Calculated properties

[PBE] Co5Sc2O12 (space group P-1, no. 2): magnetic moment per atom = 0.00 μ_B/atom
[r2SCAN+rVV10] α-Cs2CdI4: magnetic moment per atom = 0.00 μ_B/atom
[r2SCAN] Li2EuO2 (space group P-3m1, no. 164) (remark: the magnetic order is undecided): magnetic moment per atom = 1.40 μ_B/atom
[rev-vdW-DF2] NaBiO2 (space group Cc, no. 9): magnetic moment per atom = 0.00 μ_B/atom
[PBE] LiBeN (space group P2_1/c, no. 14): magnetic moment per atom = 0.00 μ_B/atom
[r2SCAN] LiNdTiO4 (space group P4/nmm, no. 129) (remark: 4f moments left out): magnetic moment per atom = 0.00 μ_B/atom
[r2SCAN] Ba2TiO3(TeO3) (space group R3, no. 146): magnetic moment per atom = 0.00 μ_B/atom
[r2SCAN+rVV10] MgNi(OH)6 (space group P1, no. 1): magnetic moment per atom = 0.00 μ_B/atom